Relaxed structures from a DFT study of the reaction TaBr5* → TaBr4* + Br* on Al-terminated Al3Ta(110) precovered with 7.2 CH3 per nm²

They can include metastable forms and reference structures, such as a clean host or a free molecule. Learned potentials proposed many of the starting structures, and made any amorphous part.

A slab (Al66C10H30Ta18), relaxed in rev-vdW-DF2 with the first 48 atoms held:
124
Lattice="10.8783 0 0 -2.7196 12.8247 0 0 0 30" pbc="T T F"
Al 1.36 2.138 6
Al 4.079 2.138 6
Al 6.799 2.138 6
Al 9.518 2.138 6
Al -1.36 6.412 6
Al 1.36 6.412 6
Al 4.079 6.412 6
Al 6.799 6.412 6
Al -1.36 10.687 6
Al 1.36 10.687 6
Al 4.079 10.687 6
Al 6.799 10.687 6
Al 0 0 7.36
Ta 2.72 0 7.36
Al 5.439 0 7.36
Ta 8.159 0 7.36
Ta 0 4.275 7.36
Al 2.72 4.275 7.36
Ta 5.439 4.275 7.36
Al 8.159 4.275 7.36
Al 0 8.55 7.36
Ta 2.72 8.55 7.36
Al 5.439 8.55 7.36
Ta 8.159 8.55 7.36
Al 1.36 2.138 8.72
Al 4.079 2.138 8.72
Al 6.799 2.138 8.72
Al 9.518 2.138 8.72
Al -1.36 6.412 8.72
Al 1.36 6.412 8.72
Al 4.079 6.412 8.72
Al 6.799 6.412 8.72
Al -1.36 10.687 8.72
Al 1.36 10.687 8.72
Al 4.079 10.687 8.72
Al 6.799 10.687 8.72
Ta 0 0 10.079
Al 2.72 0 10.079
Ta 5.439 0 10.079
Al 8.159 0 10.079
Al 0 4.275 10.079
Ta 2.72 4.275 10.079
Al 5.439 4.275 10.079
Ta 8.159 4.275 10.079
Ta 0 8.55 10.079
Al 2.72 8.55 10.079
Ta 5.439 8.55 10.079
Al 8.159 8.55 10.079
Al 1.36 2.143 11.37
Al 9.527 2.12 11.372
Al 1.378 6.421 11.434
Al 6.819 6.45 11.396
Al 4.05 10.673 11.383
Al 6.797 2.144 11.459
Al 4.059 2.171 11.464
Al -1.354 6.41 11.474
Al 4.105 6.426 11.451
Al -1.331 10.662 11.459
Al 6.799 10.676 11.452
Al 1.366 10.672 11.663
Ta 8.131 0.005 12.723
Ta 2.677 0.062 12.748
Ta 0.036 4.25 12.718
Ta 5.475 4.302 12.708
Ta 2.777 8.483 12.754
Ta 8.173 8.543 12.835
Al 8.187 4.199 12.915
Al 5.449 8.613 12.88
Al 5.414 0.171 13.005
Al 2.748 4.369 12.956
Al 0.016 8.457 12.969
Al 8.135 12.744 12.963
Al 1.342 2.142 13.956
Al 9.543 2.089 13.972
Al 6.831 6.322 13.992
Al 4.002 10.766 13.959
Al -1.214 10.697 14.202
Al 6.85 2.21 14.316
Al 4.088 2.429 14.302
Al -1.262 6.1 14.283
Al 1.401 6.423 14.271
Al 4.152 6.354 14.283
Al 6.75 10.818 14.251
H 2.332 8.75 14.851
H 7.945 8.666 15.024
C 2.853 9.706 15.184
Al 0.727 12.511 15.168
C 7.243 7.815 15.295
H 6.322 8.303 15.634
H 2.018 10.295 15.585
H 3.475 9.357 16.024
C 3.543 2.74 16.234
H 8.157 5.076 16.245
C 9.16 5.524 16.162
H 7.748 7.352 16.152
C -0.916 10.261 16.164
C 7.129 2.271 16.311
H 3.323 3.818 16.295
C 4.463 6.391 16.281
C 1.185 6.753 16.255
C 6.589 10.927 16.255
H -0.985 4.725 16.362
H -1.601 9.433 16.408
H 0.097 9.886 16.377
H 5.423 5.914 16.538
H 0.282 7.336 16.484
H 6.797 11.982 16.507
H 2.657 2.203 16.61
H 8.178 2.491 16.57
H 2.044 7.326 16.628
H 5.56 10.721 16.594
H 6.899 1.284 16.745
H 4.473 7.412 16.694
H 6.503 3.032 16.802
H 1.128 5.808 16.815
H 3.676 5.833 16.808
H 7.267 10.285 16.833
H 4.371 2.534 16.929
H -1.135 11.074 16.875
H 9.267 6.284 16.951
C 1.384 12.46 17.024
H 5.058 0.175 17.111
H 1.53 11.436 17.393
H 3.382 0.13 17.692
